Computed values

## TiN(100) clean surface, reaction InMe2* → InMe* + Me* (further dissociation; following InMe3 → InMe2* + Me*; the grafted In is bonded to one N of the surface), 1.16 nm² cell
r²SCAN+rVV10 results
remark: its electronic state is in doubt; the reference surface relaxed to a lower form
net charge of the reacting Ti atom from Bader analysis of the transition state: 1.85 e
net charge of the reacting In atom from Bader analysis of the transition state: 0.56 e
net charge of the reacting C atom from Bader analysis of the transition state: -0.46 e

## fluorinated anatase TiO2(101), with 5.2 terminal F and 5.2 bridging F per nm², etch step *TiF2 + *O + HF(g) + H2O(g) → *TiF2-F + *O-H + H2O(g), where F is shared with Ti (HF splitting its H-F bond over TiF2 and O, with H2O as the proton's relay), 1.16 nm² cell
r²SCAN+rVV10 results
remark: the saddle covers only a later part of the step
Bader charge of the reacting Ti atom in the activated complex: 2.43 e
Bader charge of the reacting F atom in the activated complex: -0.69 e